When SrCaMg4O6 [C2/m] (+1% biaxial strain in the (001) plane) is calculated with HSE06, the calculated direct band gap is 4.895 eV, the E_strain is 1.908 meV per atom and the average in-plane stress (tensile positive) is 2.787 GPa.
We ran PET-OMAD-S (machine-learned potential) on Au3Cu7 [C2/m] and found that its lowest ω_opt(Γ) (< 0 if imaginary) is 65.48 cm⁻¹.
We ran r2SCAN on TaNb₂Cr₄Mo [Pmmm, No. 47] and found that its bulk modulus is 224 GPa.
We ran rev-vdW-DF2 on PtNO₂F₆ [Cmmm, No. 65] (8 GPa) and found that its atomic volume is 10.8 Å^3/atom.
When Ta3RhFe2Al3 [P-62m] (on the lattice of Hf3RhFe2Al3) is calculated with optB86b-vdW, the magnetic moment is 0.07 μ_B/atom.
When HfZrNiCo [F-43m, No. 216] is calculated with RPA@PBEsol (remark: doubtful: it includes the strain energy of another functional's geometry), the formation energy per atom is -0.32 eV per atom.
We ran GAM on Fe₆InGe [P4/mmm, No. 123] and found that its magnetic moment is 1.99 μ_B/atom.
We ran HSE06 on FePdP [P4/nmm, No. 129] and found that its magnetic moment is 0.56 μ_B/atom.
We ran MACE-MPA-0 (machine-learned potential) on PtAl₂SnO₆ [R3, No. 146] and found that its atomic volume is 10.7 Å^3/atom.
When Al₂STe₂ [Imm2, No. 44] is calculated with BLYP, the calculated direct band gap is 2.286 eV.
We ran PET-OMat-S (machine-learned potential) on Pd2CuSn [P4/mmm] and found that its formation energy per atom is -0.38 eV per atom.
When hexagonal SrNiO3 [P63/mmc] (at 9 GPa) is calculated with r2SCAN, the atomic volume is 11.1 Å^3/atom.